Simulation summary

compound  space group  case  method  remark  result  experiment
CuInSn  R-3m  (11-20) surface, 8.9 Å film  r2SCAN+SOC  -  density of states within about 0.2 eV of the Fermi level 0.314 states/eV per atom  -
C14 TaCo2  P63/mmc  Mo substituting for Ta, 1 in 12  SevenNet-l3i5 (machine-learned potential)  -  substitution energy 0.37 eV  -
zinc indium selenide  P-42m  -  PET-OMat-S (machine-learned potential)  -  elastic constant C44 26.20 GPa; Poisson's ratio (Hill average) 0.273; longitudinal speed of sound in a polycrystal 3.379 km/s; transverse speed of sound in a polycrystal 1.888 km/s; elastic Debye temperature 205.2 K  -
Cd2SSe  I41/amd  (110) surface, 7.8 Å film  PBEsol  -  electron affinity 4.96 eV  -
NbFePd14  P4/mmm  neutral Fe(Pd) defect (site 4 of 5), relative to the pure elements, supercell of 32 atoms  r2SCAN+rVV10  -  formation energy -0.06 eV  -
PbCdSn2Te4  P2/m  neutral V(Pb) defect, relative to the pure elements, supercell of 32 atoms  r2SCAN+rVV10+SOC  doubtful: it includes the strain energy of another functional's geometry  formation energy 1.20 eV  -
PtNi2  C2/m  (100) surface, 3.9 Å film  N12  -  calculated band gap 0.00 eV  -
Ca4GeSe5  I4  Sn(Ge) defect, substitution level 1/4  PBEsol  -  calculated widest gap near the Fermi level 1.520 eV; calculated gap between filled and empty levels 1.520 eV  -
VNiGe  P21/m  -  r²SCAN  -  density of states within about 0.2 eV of the Fermi level 0.564 states/eV per atom  -
DyPd2Sn  Fm-3m  (1 1 0) surface, 7.1 Å slab  PBEsol  -  work function 3.61 eV  -
ScHfCuGa  F-43m  neutral Sc(Cu) defect, calculated in a cell of 32 atoms  r²SCAN  -  mean outward shift of the defect site's first shell of neighbours 0.122 Å; largest shift of a host atom 0.141 Å  -
U2Cu2As3O  P4/nmm  La(U) defect (12-fold site), 25% La-doped  HSE06  -  net spin moment of the cell 6.185 μB; largest spin moment on one atom 1.935 μB  -
Pd4Ge  Cmmm  (1 0 0) surface, 4.0 Å slab  r²SCAN  -  work function 4.83 eV  -
LiSn3BiTe5  R3m  (11-20) surface, 4.4 Å film  N12  -  ionization energy 4.39 eV  -
Ti8C3N2  C2/m  (1 1 0) surface, 5.1 Å slab  r²SCAN  -  surface energy 2.51 J/m²  -
Y2ZrN3  P-3m1  (10-10) surface, 8.7 Å slab  r2SCAN+SOC  -  density of states within about 0.2 eV of the Fermi level 0.338 states/eV per atom  -
ScGa2AlN4  Cmmm  Ge substituting for Ga, 1 in 8  r²SCAN  -  calculated widest gap near the Fermi level 0.431 eV; calculated gap between filled and empty levels 0.000 eV  -
UNI  P4/nmm  2D sheet, 2 ML  HISS  doubtful  electron affinity 3.35 eV  -
Gd2ZrO5  Cmcm  (0 0 1) surface, 16.3 Å slab  rigid-ion Morse (force field)  -  surface energy 1.01 J/m²  -
Co4Cu3  R-3m  -  r²SCAN  -  lattice constant a 2.487 Å; lattice constant c 43.27 Å; density 9.165 g/cm³; mean distance to the nearest neighbour 2.447 Å; shortest distance between two atoms 2.418 Å  -
Ta2NbP  Cmcm  (010) surface, 14.4 Å film  r2SCAN+SOC  -  work function 4.43 eV  -
YPtPdIn  F-43m  (110) surface, 9.5 Å film  TM  -  calculated band gap 0.00 eV  -
YRu2Zn2C  P4/mmm  P(C) defect, substitution level 1/4  PBEsol  -  density of states within about 0.4 eV of the Fermi level 0.400 states/eV per atom  -
cesium silicofluoride  Fm-3m  Sb(Si) defect, substitution level 1/4  BEEF-vdW  -  net spin moment of the cell 0.999 μB; largest spin moment on one atom 0.292 μB  -
ZrTiZn4  F-43m  neutral V(Zn) defect, calculated in a cell of 24 atoms  PBEsol  doubtful  net spin moment of the cell 8.263 μB  -
Zr5Sb3S  P63/mcm  Mo(Sb) defect, substitution level 1/12  r2SCAN+SOC  -  density of states within about 0.4 eV of the Fermi level 0.564 states/eV per atom  -
Sc3Se  -  (001) film, about 8 Å thick, with In for the outermost Sc  LDA  -  work function 4.15 eV  -
LaY2Sc2  -  (101) thin film, slab thickness of about 12 Å, surface indexed in the ordered cell  r²SCAN  -  work function 3.02 eV  -
zinc blende cadmium(II) selenide  F-43m  (1 1 0) surface, 4.3 Å slab  r²SCAN  -  electron affinity 3.72 eV  CdSe (P63mc): electron affinity 4.95 eV (approximate value)
MnFeCo6Ga4  I4/mmm  -  PET-OMat-S (machine-learned potential)  -  bulk modulus 168 GPa  -
Zr5TaSb2  C2/c  neutral Ta vacancy, 32-atom cell  PBEsol  -  density of states within about 0.4 eV of the Fermi level 0.924 states/eV per atom  -
KIBr2  R-3m  Te(Br) defect, substitution level 1/14  HSE06  -  substitution energy 1.88 eV  -